Computed values

| formula | symmetry | system | functional | remark | result |
|---|---|---|---|---|---|
| clean NiO(100) | - | etch step CF3I(g) → CF3 (near the surface, with no covalent bond to it) + I (on 2 Ni) (CF3I breaking its C-I bond), 1.38 nm^2 surface supercell | r2SCAN+rVV10 | a structure isn't fully relaxed; no Hubbard U | ΔE_ZPE for the barrier measured from the adsorbed state -0.04 eV; ZPE correction to E_TS (referenced to separated reactants) -0.02 eV |
| wurtzite gallium mononitride | - | vacancy–scandium complex (v_Ga–Sc_Ga), charge 0, spin 3/2, about Cs symmetry, nucleus: N with 3 Ga at 1.94 to 1.95 Å, 3.61 Å from the atom with the most spin | r2SCAN on HSE06 geometries | - | quadrupolar coupling constant C_Q for nitrogen-14 3.53 MHz; net unpaired spin inside the atomic Voronoi polyhedron 0.771 electrons |
| baddeleyite-type hafnium dioxide | - | nitrogen–tin complex (N_i–Sn_Hf), most stable configuration of each charge state | HSE06 | not checked against measurements | formation energy relative to the unstrained crystal at -1.5% hydrostatic volume strain, charge -3, Fermi energy at the valence band edge 152 meV; formation energy relative to the unstrained crystal at +1.5% hydrostatic volume strain, charge -3, Fermi energy at the valence band edge -91 meV; strain-induced shift in formation energy under -2% in-plane biaxial strain on (001), q = -3, E_F = E_VBM 172 meV; strain-induced shift in formation energy under +2% in-plane biaxial strain on (001), q = -3, E_F = E_VBM -30 meV; ΔE_f (q = -3, E_F = E_VBM) at -1% strain under uniaxial stress along [100] 88 meV; ΔE_f (q = -3, E_F = E_VBM) at +1% strain under uniaxial stress along [100] -74 meV |
| polar orthorhombic ZrO2 (space group Pca2_1) with 3.12% of the cations replaced by Ga and 3.12% by V | - | 0 GPa, one Zr30GaVO64 quasirandom supercell, lowest of the unconstrained ferroelectric switching paths found, 32 formula units | r2SCAN+rVV10 | - | cell volume per cation at the saddle point 33.91 Å³; computed energy gap (at the transition state) 2.4 eV |
| Pr-doped monoclinic Hf0.5Zr0.5O2 (P21/c) with Pr on 18.8% of cation sites and charge-compensating vacancies on 4.69% of O sites | - | zero stress, one Hf13Zr13Pr6O61 special quasirandom structure (SQS) | r2SCAN | not checked against measurements; the polar phase is strongly distorted; the monoclinic phase is strongly distorted | energy relative to the polar orthorhombic Pca2_1 phase 25.2 meV per formula unit |
| a-In-Ga-O (cation ratio In:Ga = 1:5) | - | O atom (bonded to 2 In and 1 Ga; 3.31 Å from the defect) at an O vacancy holding two H (charge +2; as one H on metal and a hydroxyl; the missing O was bonded to 3 Ga; nearest metals Ga at 1.9 Å, Ga at 2.2 Å, Ga at 2.3 Å, In at 3.5 Å and Ga at 3.7 Å) | r2SCAN | not checked against measurements; a learned potential made the glass; without the cell's charged background, about 0.2 eV higher per unit of positive charge; with the core hole its sign may differ | initial-state O 1s binding energy relative to the average for oxygen in the defect-free film -0.20 eV; defect-induced initial-state shift in the O 1s binding energy of the same atom 0.45 eV |
| cubic aluminium arsenide | - | silicon at an interstitial site, in the q = +2 charge state | r2SCAN + T-matrix | not checked against measurements; the defect's scattering is probably a little low; a charged defect's resonance can depend on the cell's size | lowest resonance frequency of phonon scattering from scattering phase shifts, sharp and broad resonances alike 1.6 THz |
| clean TiC(100) surface | - | ordered monolayer of the amine C8H19N (R-NH2 → RNH2*, R = octyl), 3.57 molecules/nm², 1 per cell | rev-vdW-DF2 | this kind of calculation missed its lab check; such tilts were far too large | tail tilt angle θ from the surface normal 55 degrees |
| Ga2O3 in non-crystalline form | - | reaction Ga-O + H2S → Ga-SH + H-O of one molecule with one Ga-O bond, attack on Ga bonded to 4 O, cleaving one typical 1.88 Å bond to O that links 3 Ga, at 123° and 136° to that bond | r2SCAN on r2SCAN+rVV10 geometries | the same calculation in r2SCAN+rVV10 missed its lab check on reaction energies; a learned potential made the glass; other bonds change too; the search is unsure in glasses with a metal; the molecule falls apart with no barrier; includes a lasting rearrangement of the glass | ΔE_rxn (vs. free molecule + empty glass, negative = favourable) 2.48 eV |
| boron monoarsenide | F-43m, #216 | [221] tensile deformation with full transverse and shear relaxation | r2SCAN | - | lowest normal-mode frequency of a small supercell at tensile strain ε = 15% (centre-of-mass translations omitted, negative for an unstable mode) 4.17 THz |
| indium gallium zinc oxide | P2/m, #10 | fluorine–magnesium complex (F_i–Mg_Zn), cation-ordered structure, total magnetic moment 1 μB for q = 0 and 0 μB for q = -1 | HSE06 | the same atoms are lower as another defect; from an extrapolated curve; such barriers missed their lab check, and real ones can be far lower | Marcus barrier for electron capture in charge state 0 0.07 eV; classical barrier to hole trapping by the defect in charge state -1, from configuration-coordinate curves 0.01 eV; Marcus activation energy for hole capture by the defect in charge state -1 0.05 eV |
| the reaction SiHF2* → SiF2* + H* on Pt(111) | - | - | rev-vdW-DF2 | the saddle is mainly another motion than the bond's breaking | breaking Si-H bond distance at the TS 1.51 angstrom; TS imaginary mode frequency with a frozen slab (absolute value) 51 cm-1; total net Bader charge of the adsorbed species in the TS geometry 0.54 e; ΔZPE‡ (forward) -0.02 eV |
| silicon-rich a-SiN:H ([H] = 13 at.%, cell composition Si52N56H16) | - | reaction Si-H + HBr → Si-Br + H2 of one molecule with one Si-H bond, for a single site chosen for its low-energy transition state, bond length 1.48 Å, the Si under attack bound to 1 H and 3 N and the departing H to 1 Si | transition-state theory on r2SCAN+rVV10 | not checked against measurements; the glass is a bond-switching model; no tunnelling or back reaction | log10 of the attempt frequency in s⁻¹ at 900 °C, including the zero-point energy factor 12.8 |
| a-In-Zn-O (cation ratio In:Zn = 1:1) | - | Zn atom (bonded to 4 O; 3.22 Å from the defect) at interstitial H (charge -1; as a hydroxyl; nearest metals Zn at 2.3 Å, In at 2.5 Å, Zn at 2.5 Å, Zn at 2.7 Å and In at 3.0 Å) | r2SCAN | not checked against measurements; a learned potential made the glass; it may ionize in a larger cell; metals trap two of the electrons, and in HSE06 such forms are almost never as stable as charge +1; includes a lasting rearrangement of the glass; without the cell's charged background, about 0.2 eV higher per unit of positive charge; with the core hole its sign may differ | initial-state Zn 1s binding energy relative to the average for zinc in the defect-free film -0.19 eV; defect-induced initial-state shift in the Zn 1s binding energy of the same atom 0.03 eV |
| the reaction (CH3)3CNH2* → CH3C(CH2)(CH3)NH2* + H* on Rh(111) precovered with 2.5 Me-amd per nm² | - | 1.57 nm² cell, Me-amd: N,N'-dimethylacetamidinate | harmonic transition-state theory on RPBE//rev-vdW-DF2 | any barrier to entering the layer is left out; may be too fast, as any rise to the separated fragments isn't counted | decadic logarithm of the reactive sticking coefficient at 300 °C in the absence of blocking by the layer -22.9 |
| a single In adatom at a B step (with a triangular microfacet) of Ag(111) | - | - | transition-state theory on PBEsol with r2SCAN+rVV10's prefactor | the same calculation in r2SCAN+rVV10 missed its lab check on barriers; the prefactor is assumed, and may be tenfold off; only a scale, as the barrier is under 3 kT | frequency per pathway of exchange descent at the step edge at 250 °C 8.5e+10 s⁻¹; frequency per pathway of exchange descent at the step edge at 400 °C 1.4e+11 s⁻¹ |
| a-In-Zn-O (cation ratio In:Zn = 1:2) | - | O atom (bonded to 4 Zn; 3.76 Å from the defect) at an O vacancy holding two H (charge +2; as one H on metal and a hydroxyl; the missing O was bonded to 1 In and 3 Zn; nearest metals Zn at 1.7 Å, In at 1.9 Å, Zn at 2.2 Å, Zn at 2.7 Å and In at 3.3 Å) | r2SCAN | such values missed their lab check; a learned potential made the glass | ¹⁷O quadrupole coupling C_Q (eQV_zz/h) 1.94 MHz; η (EFG) 0.45 |
| a single In adatom on Ir(111) | - | - | r2SCAN+rVV10 | - | adatom–Ir bond length (shortest) at the lowest-barrier diffusion transition state 2.73 angstrom; transition-state height above the clean surface's topmost atom, for the lowest-barrier hop 2.37 angstrom; net atomic charge from Bader analysis at the saddle of the easiest hop 0.56 e; absolute Hirshfeld spin moment of the adatom at the saddle point of the easiest hop 0.00 Bohr magnetons |
| F transfer from adsorbed SiFI to the Mo/Si-terminated tetragonal MoSi2(110) surface to give SiI* and F* | - | - | harmonic transition-state theory on rev-vdW-DF2 | this method missed its lab check on barriers; only an estimate, as no saddle converged | decadic logarithm of the forward rate coefficient in s⁻¹ at 200 °C 2.3; decadic logarithm of the forward rate coefficient in s⁻¹ at 300 °C 4.1; decadic logarithm of the forward rate coefficient in s⁻¹ at 400 °C 5.4; log10 k_b (s⁻¹ per site, unit coverages) at 300 °C 6.2 |
| elemental ruthenium | P63/mmc, #194 | random substitution of ruthenium by rhenium, 6.2 defects per 100 lattice sites | r2SCAN on PBEsol geometries | - | rough proportion of the projected density of states (PDOS) at the Fermi energy due to ruthenium 96 %; rough proportion of the projected density of states (PDOS) at the Fermi energy due to rhenium 5 % |
| zinc blende ZnS | F-43m, #216 | substitutional nitrogen impurity at the sulfur site, charge -1, Td symmetry, local vibrational mode: the highest of 2, 3-fold degenerate | r2SCAN | - | isotopic shift in harmonic frequency on replacing the defect's ¹⁴N with ¹⁵N -17.5 cm-1 |
| quartz (silicon(IV) oxide) | P3221, #154 | substitutional gold impurity at the silicon site, most stable configuration of each charge state | HSE06 | depends on the cell's size; not checked against measurements | ∂(ε(+1/0) − E_VBM)/∂P 75 meV/GPa; pressure coefficient of the (+1/0) transition level relative to the conduction band, as depth below the CBM 30 meV/GPa |
| hydroxylated (0001) surface of α-Al2O3 with a bridging OH density of 15.3 nm⁻² | - | O atom (bonded to C and Al; accepting an H bond from O; one of 3 alike) of intact adsorbed Al(OMe)3, adsorption density 0.73 nm⁻² | PBEsol ΔSCF on r2SCAN+rVV10 geometries | its lab check passed, but had no case like this | BE(O 1s) relative to E_vac of the surface prior to adsorption (single-line experimental calibration) 536.12 eV; E_B(O 1s) − E_B(substrate O 1s) 1.78 eV |
| bond-breaking step that turns adsorbed CH2CHCCH into adsorbed CH2CHCC plus hydrogen adatom on Si/Ti-terminated Ti5Si3(0001) | - | - | optB88-vdW//rev-vdW-DF2 | the same calculation in rev-vdW-DF2 missed its lab check; the program warned about an electronic state | forward barrier E_a,fwd, referenced to the adsorbed reactant 1.46 eV; transition-state energy relative to the gas-phase reactant -3.08 eV |
| titanium disilicide | Cmcm, #63 | lithium diffusion via vacancies, on the Si site, paired with a V_Si, axes a < c < b, rich limits from the pure elements or spontaneous vacancy formation, competing phases ignored | PBEsol on r2SCAN geometries | the same calculation in r2SCAN missed its lab check; diffusion in real samples may be far faster | Q with thermal equilibrium vacancies (Ti-rich limit) 0.95 eV; Q with thermal equilibrium vacancies (Si-rich limit) 1.96 eV |
| H2 (one molecule) on free-standing 1H-MoS2 monolayer with a V_MoS6 defect | - | dissociated, with chemical bonding to the sheet | r2SCAN+rVV10 | one such state, which may not be the lowest | perpendicular distance d of the centre of mass from the sheet's central plane 0.01 angstrom; in-plane radial distance r of the center of mass from the defect center 2.14 angstrom; Bader charge of the molecule's atoms together -0.73 e; shortest contact distance d_min from H in the molecule to Mo in the sheet 1.87 angstrom; H-H distance between the molecule's formerly bonded atoms 2.097 Å; largest sheet-atom displacement 0.05 angstrom |
| the aqueous cleavage of the Si-N bond of Si(CH3)(OH)2-NHSiH3 (a cluster model of SiCN) by F⁻ with NH4⁺ | - | 3 further explicit waters, etchant at 1 mol/L, its parts already together, associative path | ωB97M-V/SMD//B3LYP-D4 | this method missed its lab check; ωB97M-V's Si-N barriers are far below those from measured etch rates | ΔG‡ component at 25 °C from the electronic energy in vacuum -33.6 kJ mol⁻¹; continuum solvation contribution to the Gibbs energy of activation at 25 °C 28.5 kJ mol⁻¹; zero-point correction to the Gibbs free energy barrier at 25 °C 5.6 kJ mol⁻¹; thermal enthalpy contribution to ΔG‡ at 25 °C -2.8 kJ mol⁻¹; −TΔS‡ at 25 °C 61.9 kJ mol⁻¹ |
| reaction cyclo[CH2CH2CH2CH2CH]* → cyclo[CH2CH2CH2CHCH]* + H* on Al/Cu-terminated η2-CuAl(001) (axes b < c < a) | - | - | optB88-vdW//rev-vdW-DF2 | the same calculation in rev-vdW-DF2 missed its lab check | forward barrier E_a,fwd, referenced to the adsorbed reactant 1.11 eV |
| the aqueous cleavage of the Si-O bond of Si(OH)3-OTi(OH)3 (a cluster model of a silicate of Ti) by H3PO4 | - | 3 further explicit waters, etchant at 1 mol/L, associative path | ωB97M-V/C-PCM//B3LYP-D4 | this method missed its lab check; includes the metal's uptake of water; the metal may hold too few waters; forms with a further bridge, which can be much lower, were left out | relative Gibbs energy of the pre-reactive complex (25 °C, separated reactants as zero) -23.0 kJ mol⁻¹; G(TS1) − G(separated reactants) for Si–O formation at 25 °C 12.7 kJ mol⁻¹; ΔG of the adduct intermediate with respect to the separate reactants at 25 °C 5.2 kJ mol⁻¹; ΔG of TS2 vs. separated reactants (Si–O cleavage, 25 °C) 42.7 kJ mol⁻¹; Gibbs free energy change from the separated reactants to the product complex at 25 °C 0.3 kJ mol⁻¹ |
| GeO2 in non-crystalline form | - | reaction Ge-O + HCl → Ge-Cl + H-O of one molecule with one Ge-O bond, at a typical Ge–O–Ge linkage of 127°, breaking bond 1.74 Å, target Ge bonded to 4 O, leaving O to 2 Ge | rev-vdW-DF2 on r2SCAN+rVV10 geometries | not checked against measurements; a learned potential made the glass | energy of the pre-reaction complex relative to the gas-phase molecule and the bare glass -0.40 eV |
| diamond (carbon) | - | carbon–germanium complex (C_i–Ge_C), charge +1, spin 1/2, about C1 symmetry, nucleus: C with 3 C at 1.30 to 1.39 Å, part of the defect, 1.3 Å from the atom with the most spin | r2SCAN on HSE06 geometries | in a test radical the isotropic part was over 25% off the all-electron value | ¹³C Fermi contact term a 37.4 MHz; ¹³C anisotropic hyperfine parameter b (A∥ = a + 2b) 24.9 MHz |
| outward diffusion of O at the Al-terminated RuAl(100) surface | - | the most weakly bound atom of an adsorbed layer of 5.6 O atoms/nm² (4 per cell), with the others left on the surface, from its most stable site up to 2.15 Å deep to that on the surface | rev-vdW-DF2 | not checked against measurements; metastable, as a structure with another adatom moved lies lower; the saddle leads to a state with another adatom moved; not the effective barrier, as the route passes a lower minimum that would trap the atom | energy of the saddle point relative to the starting site, without zero-point energy 0.19 eV |